Computed values

Task: estimate the r2SCAN+rVV10 result for the reaction O-H* + HfCpCl3 → O-Hf(C5H5)Cl2* + HCl (HfCpCl3 = trichloro(cyclopentadienyl)hafnium) at a full inhibitor layer of (dimethylamino)trimethylsilane (bound by SiMe3(NMe2) + H* → SiC3H9* + C2H7N; 2.8 per nm²) on a-SiO2 slab with 4.1 surface OH per nm² (lateral cell area: 1.45 nm²) (remark: one patch of a glass that a learned potential made; the slab has a lower form).
Answer: net Bader charge of the reacting O atom at the TS -1.48 e, net Bader charge of the reacting H atom at the TS 0.51 e, net Bader charge of the reacting Hf atom at the TS 2.39 e and net Bader charge of the reacting Cl atom at the TS -0.58 e

Q: What does scalar-relativistic r2SCAN give for an isolated system of one neutral carbon atom and one neutral gallium atom (different orbitals for different spins, lowest state found)?
A: The expectation value of the S² operator with the atoms 1.5 Å apart is 3.76 and the expectation value of the S² operator with the atoms 1.6 Å apart is 3.76.

Q: What does HSE06 ΔSCF on r2SCAN geometries give for a Ga atom (with a share of the trapped electrons; neighbours O at 1.85, 1.85 and 1.87 Å; nearest metal Zn at 2.55 Å; 1.63 Å from the defect) at an O vacancy (charge 0; the missing O was bonded to 1 Ga and 2 Zn; nearest metals Zn at 1.4 Å, Zn at 1.6 Å, Ga at 1.6 Å, Zn at 3.5 Å and Ga at 3.6 Å) in InGaZnO4 in a low-density amorphous state at 5.24 g/cm³ (remark: not checked against measurements; a learned potential made the glass)?
A: The core-electron binding energy shift ΔCEBE of Ga 2p from the Ga mean in the defect-free film is -0.64 eV.

Task: estimate the PBEsol result for the Σ7 (21-30)[0001] symmetric tilt grain boundary in AlB2-type TiB2 (remark: not checked against measurements).
Answer: grain boundary energy 2.830 J m⁻²

Q: What does HSE06-D3(BJ) on r2SCAN+rVV10 geometries give for a single Cl2 molecule on freestanding graphene with a pore formed by removing one six-carbon ring and substituting O for the 6 edge atoms (remark: r2SCAN+rVV10 missed its lab check on the few such cases measured; partly strain, at r2SCAN+rVV10's lattice constant)?
A: The transition-state energy E_TS for crossing the membrane, relative to the free gas is 0.43 eV, the E_a for membrane permeation (from the physisorbed state) is 0.68 eV and the ΔE‡ (in-pore well → highest point of the path through) is 0.214 eV.

Q: What does B2GP-PLYP-D3(BJ)//ωB97X-D3(BJ) give for gaseous P2 (name: diphosphorus) (remark: not checked against measurements)?
A: The adiabatic ionization potential is 10.38 eV, the vertical electron affinity (VEA) is 0.36 eV, the adiabatic electron affinity EA_ad is 0.56 eV and the anion vertical detachment energy is 0.58 eV.

Task: estimate the HSE06-D3//r2SCAN+rVV10 result for GaMe3 adsorbed on Ge(100)-(2×1), with one H on each dimer atom (coverage 0.78 per nm², reacted: split into GaC2H6 (on Ge) and CH3 (on Ge), 1 Ga-C bond opened) (remark: not checked against measurements; other products may be lower).
Answer: adsorption energy of the reacted state relative to the gas-phase molecule (negative if exothermic) -0.69 eV

Task: estimate the LDA result for rutile TiO2 with 2 Ti replaced by Ca and 2 oxygen vacancies in a supercell of 8 formula units (lowest arrangement found, stress-free, space group Amm2, the ideal rutile cell's axes a ≤ b, single domain at 0 K and fixed strain) (remark: the same calculation in r2SCAN+rVV10 missed its lab check; the rutile cell is probably only metastable; the rutile cell is partly reconstructed; its symmetry isn't settled; undoped rutile TiO2 comes out much too soft).
Answer: c-axis relative permittivity between −1 and +1 MV/cm 26.0, P_ind along c (E = 1 MV/cm) 2.21 μC/cm2 and energy stored per unit volume in a 1 MV/cm field parallel to c 1.11 J/cm³

Q: What does a mean-field microkinetic model on rev-vdW-DF2 (worse than guessing on published processes) give for Mo growth on Mo(110) by thermal ALD, half-cycle A: MoI4, half-cycle B: NH3 (doses: 10 Pa for 2 s then 100 Pa for 10 s, with 5 s purges) (remark: this model missed its lab check; no growth of Mo, with solid MoN favoured; that may be false, as this functional puts deposition too far uphill)?
A: The net Mo GPC at 100 °C is 0.00 atoms/nm² and the net Mo GPC at 200 °C is 0.022 atoms/nm².

Task: estimate the PBEsol + Landauer transport result for O at the Σ7 (321)[-111] symmetric tilt grain boundary in fcc Cu (interstitial, 1.05 solute atoms per nm²) (remark: the same calculation in r2SCAN missed its lab check on pure metals' clean boundaries; may not be converged).
Answer: Δγ_GB (specific resistance change from the clean GB) 0.117 fΩ m², area-normalized resistance 0.272 fΩ m², mean electron reflection probability 23.8 % and area-normalised Landauer conductance, G/A 0.8735 ×10¹⁵ S/m²

Task: estimate the HSE06+D3(BJ)//r2SCAN+rVV10 result for a 6-atom Cu cluster adsorbed on Cl-passivated Si(100)-2×1, one Cl bonded to every dimer atom (lowest-energy structure found, unreacted with the surface) (remark: the same calculation in r2SCAN+rVV10 missed its lab check; an atom lies within the surface; a larger cell may hold a lower, longer shape; rests on an intact structure that is metastable against reacting with the surface).
Answer: E_b/n relative to isolated adatoms (positive = attractive) 0.59 eV, cohesive energy per atom of the adsorbed cluster, including its bonding to the surface, vs. free atoms (positive = bound) 2.39 eV and fragmentation energy, N → 4 + 2 atoms, both fragments adsorbed 0.73 eV

Task: estimate the r2SCAN-D4//ωB97X-D3(BJ) result for the gas-phase ion-pair formation e⁻ + tBu → CMe2⁺ + CH3⁻ + e⁻ (parent molecule: tert-butyl radical) (remark: not checked against measurements).
Answer: thermochemical threshold at 0 K 11.41 eV

Q: What does ωB97M-V without VV10//ωB97X-D3(BJ) give for gaseous IrOCl3 (name: trichlorooxoiridium) (remark: not checked against measurements)?
A: The isotropic static electronic polarizability is 12.9 Å3.

Q: What does r2SCAN+rVV10 give for wurtzite ZnO with 25% Ca on the cation sublattice ((0001) thin film under -3% biaxial strain, one quasirandom Zn36Ca12O48 supercell, monodomain state) (remark: not checked against measurements)?
A: The elastic modulus C11 is 165 GPa, the elastic modulus C12 is 114 GPa, the elastic modulus C13 is 105 GPa, the elastic modulus C33 is 184 GPa and the elastic modulus C44 is 20 GPa.

Q: What does ωB97M-V//ωB97X-D3(BJ) give for the gas-phase dissociation AlEt3⁺ → AlEt2⁺ + C2H5 (remark: not checked against measurements)?
A: The fragmentation energy at 0 K is 1.06 eV.

Task: estimate the r2SCAN+rVV10//rev-vdW-DF2 result for the PtSi (111) surface (space group Pnma) (outer planes as cut: Pt/Pt/Si/Pt at depths of 0.0/0.3/1.1/1.4 Å, axes: 5.7 × 3.6 × 6.0 Å) (remark: not checked against measurements).
Answer: surface energy (at mid-range chemical potentials) 1.67 J m⁻²

Q: What does r2SCAN+rVV10 give for a free-standing (001) film of 12 cation layers cut from tetragonal (P42/nmc) HfO2 (indexed on a 3.6 × 3.6 × 5.2 Å cell, bare) (remark: not checked against measurements)?
A: The surface stress f_xx (x along the 5.04 Å cell edge, tensile > 0) is 1.82 N/m, the in-plane surface stress normal to the 5.04 Å lattice vector (positive = tensile) is 1.82 N/m and the shear surface stress abs(f_12) (axis 1 along the 5.04 Å lattice vector) is 5.84 N/m.

Q: What does PBE0-D3(BJ)//ωB97X-D3(BJ) give for the gas-phase dissociative electron attachment e⁻ + HfCp(OMe) → HfCp + OCH3⁻ (remark: not checked against measurements)?
A: The thermochemical threshold at 0 K is 3.73 eV.

Q: What does RPBE + transition-state theory with a kT/h prefactor give for a Si dangling bond (backed by two Ge and one Si) near the interface of HfO2/SiO2 on Si0.75Ge0.25(001) strained to Si (0.6 Å into the Si0.75Ge0.25 from interface 4, the lower (001) face of Si0.75Ge0.25 against SiO2, total charge 0, reaction: Si-H + HF → Si-F + H2) (remark: one path at one site in one model; the products have a lower arrangement; not checked against measurements)?
A: The log10 of the reverse-reaction rate per second with zero-point vibrational energy correction, 125 °C is -7.8 and the log10 of the reverse-reaction rate per second with zero-point vibrational energy correction, 400 °C is 0.9.

Q: What does transition-state theory on r2SCAN+rVV10 with rev-vdW-DF2's prefactor give for Mo/RuAl(110) (single adatom, bare surface) (remark: this method missed its lab check on barriers; the slab's magnetism may be an artefact)?
A: The hopping rate per path in the easiest direction at 25 °C is 3e-10 s⁻¹, the hopping rate per path in the easiest direction at 100 °C is 8.3e-06 s⁻¹, the hopping rate per path in the easiest direction at 250 °C is 0.97 s⁻¹ and the hopping rate per path in the easiest direction at 400 °C is 630 s⁻¹.

Task: estimate the rev-vdW-DF2 with spin-orbit coupling result for the ZrSe2 monolayer supported on a polar α-In2Se3-like In2S3 monolayer (1×1/1×1 stacking, polar layer strained to match, polarization pointing toward ZrSe2 on its tetrahedral side) (remark: not checked against measurements).
Answer: calculated band gap E_g 0.17 eV

Task: estimate the vdW-DF2 result for hexafluoroacetylacetone (enol) adsorbed on bare cubic TaN(100), distorted (molecular adsorption, coverage 0.65 nm⁻²) (remark: the same calculation in r2SCAN+rVV10 missed its lab check; the thin slab distorts; the surface is metastable, as it has a lower form).
Answer: E_ad (negative values indicate attraction to the surface) -3.21 eV

Task: estimate the r2SCAN-D4//ωB97X-D3(BJ) result for the gas-phase dissociative electron attachment e⁻ + 4-FC6H4NH2 → C6H5FN (SMILES [NH]c1ccc(F)cc1) + H⁻ (parent molecule: 4-fluoroaniline) (remark: not checked against measurements).
Answer: thermochemical threshold at 0 K 2.96 eV

Task: estimate the DD-PBE0 result for a V_O+2H complex in a-InGaZnO (In:Ga:Zn = 2:1:2) (mean of the values at the individual sites) (remark: a learned potential made the glass; not checked against measurements).
Answer: reaction energy of H2 gas with the vacancy to fill it, per H atom, charge 0 empty and 0 filled, Fermi level at the conduction band edge (CBM), negative if favorable 0.15 eV and reaction energy of H2 gas with the vacancy to fill it, per H atom, charge +2 empty and 0 filled, Fermi level at the conduction band edge (CBM), negative if favorable -0.16 eV